First-principles data

compound & symmetry & case & method & remark & a_iso(¹⁴N) [MHz] & nitrogen-14 anisotropic hyperfine parameter (A∥ − a)/2 [MHz] & ¹⁴N nuclear quadrupole coupling constant [MHz] & local spin population from Voronoi analysis [electrons] \\
\hline
wurtzite AlN & P63mc & Ga on Al's site next to interstitial H, charge 0, spin 1/2, about Cs symmetry, nucleus: N with 4 Al at 1.88 to 1.93 Å and 1 H at 2.11 Å, 2.11 Å from the atom with the most spin & PBEsol on HSE06 geometries & this charge is never the stable one & 11.1 & 3.45 & 0.20 & 0.065 \\